Computed values

r2SCAN gives ordered Ga<sub>0.5</sub>Al<sub>0.5</sub> [No. 141] a V<sub>zz</sub>(Ga) of 2.86 ×10²¹ V/m², a Ga quadrupolar asymmetry parameter η<sub>Q</sub> of 0.00, a Ga quadrupolar coupling constant C<sub>Q</sub> (absolute value) of 11.8 MHz, a position of the highest-frequency peak in the gallium NQR spectrum of 5.91 MHz, a V<sub>zz</sub>(Al) of -0.17 ×10²¹ V/m² and an Al quadrupolar asymmetry parameter η<sub>Q</sub> of 0.00. r²SCAN+rVV10 predicts that La3 Rh1 Se2 [No. 139] has a V<sub>zz</sub>(Rh) of 21.0 ×10²¹ V/m², a Rh quadrupolar asymmetry parameter η<sub>Q</sub> of 0.00, a V<sub>zz</sub>(Se) of -2.60 ×10²¹ V/m² and a Se quadrupolar asymmetry parameter η<sub>Q</sub> of 0.00.